{"compound": "ZrMo3S7Cl", "space_group": "P1", "system": "distant pair", "method": "PBEsol+DMFT", "largest paramagnetic-state d-shell local moment at long times [μB]": 0.180, "largest instantaneous d-shell moment m_inst [μB]": 1.751}